DFT results

formula; symmetry; case; theory; remark; highest-frequency Γ mode without LO–TO splitting [1/cm]
Li2H6PtO6; P-3; -2.25% biaxial strain in the (0001) plane; r2SCAN+D3(BJ); without LO-TO splitting; 3576
B₄NP₃; P3m1; -; DFT (PBEsol); without LO-TO splitting; 950
ClCs₂F₃Pd; Amm2; -; PET-MAD-S 1.6 (machine-learned potential); without LO-TO splitting; 496
tin(II) bromide; C2/m; -1.5% uniaxial strain along [100]; r2SCAN+rVV10; without LO-TO splitting; 166
Al₅AsGaSb₅; Cm; -; PET-OMAD-S (machine-learned potential); without LO-TO splitting; 341
Sb4S3SeTe2; R3m; -; r2SCAN+D3(BJ); without LO-TO splitting; 253
K2AgRhH6; P-3m1; -; r2SCAN meta-GGA; without LO-TO splitting; 1838
Ni-Sn compound NiSn; P6₃/mmc; +0.75% uniaxial strain along [0001]; WC; without LO-TO splitting; 259
KS₂Sb; C2/c; +0.75% uniaxial strain along [010]; DFT (PBEsol); without LO-TO splitting; 322
sodium gallate; R3̄m; -; DFT (PBEsol); without LO-TO splitting; 552
V-Cu compound V₂Cu; Fmmm; -; HSE06 hybrid DFT; without LO-TO splitting; 324
tantalum pentoxide; Cmmm; at 3 GPa; r2SCAN meta-GGA; without LO-TO splitting; 888